Q: What does DFT-r2SCAN give for AlGaZnSe4 [#82] (at 300 K)?
A: The 50% thermal conductivity accumulation frequency is 42 cm^-1 and the 90% thermal conductivity accumulation frequency is 72 cm^-1.

Q: What does DFT-r2SCAN give for monoclinic iron germanide (at 300 K)?
A: The 50% thermal conductivity accumulation frequency is 75 cm^-1 and the 90% thermal conductivity accumulation frequency is 206 cm^-1.

Q: What does r2SCAN+rVV10 give for AuKS [#63] (at 300 K)?
A: The 50% thermal conductivity accumulation frequency is 32 cm^-1 and the 90% thermal conductivity accumulation frequency is 105 cm^-1.

Task: estimate the r2SCAN+rVV10 result for Bi2Na2KRb3 [#156] (at 300 K).
Answer: 50% thermal conductivity accumulation frequency 24 cm^-1 and 90% thermal conductivity accumulation frequency 50 cm^-1

Task: estimate the DFT-r2SCAN result for Sm3BO3S3 [#2] (at 300 K).
Answer: 50% thermal conductivity accumulation frequency 46 cm^-1 and 90% thermal conductivity accumulation frequency 115 cm^-1

Task: estimate the r2SCAN+U result for Cr3B7O13Br [F-43c] (at 600 K).
Answer: 50% thermal conductivity accumulation frequency 75 cm^-1 and 90% thermal conductivity accumulation frequency 683 cm^-1

Q: What does DFT-r2SCAN give for Cr4SiSe8 [#216] (at 300 K)?
A: The 50% thermal conductivity accumulation frequency is 39 cm^-1 and the 90% thermal conductivity accumulation frequency is 74 cm^-1.

Task: estimate the DFT-r2SCAN result for AlBaNaS3 [#62] (at 300 K).
Answer: 50% thermal conductivity accumulation frequency 35 cm^-1 and 90% thermal conductivity accumulation frequency 215 cm^-1

Q: What does DFT-r2SCAN give for Zn3HgS4 [#31] (at 300 K)?
A: The 50% thermal conductivity accumulation frequency is 27 cm^-1 and the 90% thermal conductivity accumulation frequency is 120 cm^-1.

Task: estimate the DFT-r2SCAN result for Nb3S4 [#176] (at 600 K).
Answer: 50% thermal conductivity accumulation frequency 79 cm^-1 and 90% thermal conductivity accumulation frequency 143 cm^-1

Q: What does DFT-r2SCAN give for strontium orthosilicate [#70] (at 300 K)?
A: The 50% thermal conductivity accumulation frequency is 61 cm^-1 and the 90% thermal conductivity accumulation frequency is 149 cm^-1.

Q: What does r2SCAN+rVV10 give for BiAgSrBa [#216] (at 300 K)?
A: The 50% thermal conductivity accumulation frequency is 34 cm^-1 and the 90% thermal conductivity accumulation frequency is 87 cm^-1.